[r²SCAN+rVV10] Ge(001)-(2×1)-H surface, reaction Si3H8(g) + H* → SiH3* + Si2H6(g) (exchange with a surface group; the two bonds swap partners) at a surface Sn atom next to Ge, surface cell area 2.56 nm²: d(Si–Sn) at the TS (bond formed) = 3.37 Å, d(Si–H) at the TS (bond formed) = 1.73 Å, TS bond length of the Si–Si bond that is cleaved = 2.82 Å, TS bond length of the Sn–H bond that is cleaved = 2.58 Å, minimum possible magnitude of the imaginary frequency at the saddle point = 438 1/cm